Simulation summary

1. hydroxylated (0001) slab of wurtzite ZnO (bridging OH: 5.6 nm⁻²), surface Zn atom (bonded to 4 O; 1.3 Å below the adsorbate-free surface's top heavy atom; one of 3 alike) beside intact adsorbed Mo(CO)6, surface concentration Γ = 0.92 nm⁻²: r²SCAN on r²SCAN+rVV10 geometries (remark: the slab has an unscreened polarization field; a bond of the surface opens) atoms-in-molecules (AIM) charge on Zn in the ground state 1.30 e, net Bader charge of the core-ionized zinc atom, core-hole charge included 1.89 e, spread of the Zn 2p3/2 initial-state shifts across like atoms (highest minus lowest) 0.07 eV